Calculated properties

AlMe2Cl adsorbed on TiN(111), with a full layer of O in the places of the next N, and H on one O in three, molecular adsorption, coverage 1.08 nm⁻²; r²SCAN+rVV10 (remark: an idealized termination); minimum Al-O distance between adsorbate Al and surface O 1.87 Å; min. d(H···Cl), H-bond with surface O-H as the donor 1.94 Å; largest change in Al-Cl bond length on adsorption 0.107 Å; largest change in Al-C bond length on adsorption 0.036 Å
dissociative electron ionisation of an isolated RuF2Cl2 molecule giving neutral RuF2Cl, Cl⁺ and 2 outgoing electrons; ωB97M-V//ωB97X-D3(BJ) (remark: not checked against measurements; a ground state's spin is unsure); thermodynamic threshold (T = 0 K) 15.05 eV
monoclinic hafnia [P2_1/c, No. 14], Cr incorporated on the Hf sublattice, charge +1, spin 1/2, about C1 symmetry, nucleus: O with 1 Cr at 2.08 Å and 3 Hf at 2.17 to 2.44 Å, 2.08 Å from the atom with the most spin; r²SCAN on HSE06 geometries; quadrupolar coupling constant χ of oxygen-17 -3.34 MHz; Voronoi spin population of the atom -0.003 electrons
Si(100)-(2×1), with one Cl on each dimer atom, surface Si atom (bonded to Cl and 2 Si, and to N of the adsorbate; 1.5 Å below the adsorbate-free surface's top heavy atom) beside reacted NF3 (split into N (on Si) and 3 × F (on Si)), coverage 0.85 per nm²; r²SCAN ΔSCF on r²SCAN+rVV10 geometries (remark: other products may be lower); Si 2p3/2 binding energy (referenced to the vacuum level of the adsorbate-free surface, calibrated to one measured line) 105.77 eV; Si 2p3/2 core-level shift with respect to the substrate line 0.84 eV; ΔBE_initial(Si 2p3/2) vs. substrate peak 0.32 eV; final-state contribution to the Si 2p3/2 core-level shift relative to the substrate peak 0.52 eV
surface-bound CN on silicon-terminated NiSi2(111); optB88-vdW//rev-vdW-DF2 (remark: the same calculation in rev-vdW-DF2 missed its lab check); formation energy (gas-phase references: CH4, NH3, H2) 2.41 eV
amorphous Ga2O3, Ga atom (neighbours O at 1.80, 1.88, 1.90 and 1.94 Å; nearest metal Ga at 2.84 Å; 2.12 Å from the defect) at an O vacancy (charge +1; the missing O was bonded to 3 Ga; nearest metals Ga at 1.7 Å, Ga at 2.1 Å, Ga at 2.4 Å, Ga at 2.6 Å and Ga at 3.3 Å); HSE06 on r²SCAN geometries (remark: not checked against measurements; a learned potential made the glass; this method's Ga and In couplings were 30 to 70% too small in two measured radicals; the isotropic part lacks core polarization; this form is never the stable one in HSE06); a_iso for ⁶⁹Ga 122 MHz; principal hyperfine parameter Aii(⁶⁹Ga), smallest by absolute value 105 MHz; intermediate-magnitude principal value of the ⁶⁹Ga hyperfine tensor 106 MHz; largest-magnitude principal value of the ⁶⁹Ga hyperfine tensor 153 MHz
electron-induced dipolar dissociation of gaseous PH2F into F⁻ and PH2⁺; B2GP-PLYP-D3(BJ)//ωB97X-D3(BJ) (remark: not checked against measurements); thermodynamic threshold (T = 0 K) 11.10 eV
gas-phase reaction BH3(CO) → BH3 + CO; ωB97M(2)//PBE0-D3(BJ) (remark: this method missed its lab check); bond dissociation energy at 298 K (as an enthalpy) 104.4 kJ/mol